First-principles data

A surface Si atom (bonded to 4 O, and to O of the adsorbate; 1.5 Å below the adsorbate-free surface's top heavy atom) beside intact adsorbed MeCHO on dehydrated amorphous SiO2 with strained, exposed Si sites and 1.4 free OH/nm² (adsorbate coverage of 0.69 per nm²) was studied in r²SCAN+rVV10 (remark: one small patch, and a learned potential made the glass; the surface is metastable, as it has a lower form; at best metastable, as a reacted form is lower), where its minimum Si–O bond length equals 1.69 Å, its d_max(Si–O) equals 1.74 Å and its silicon–oxygen bond distance to the adsorbate equals 1.84 Å.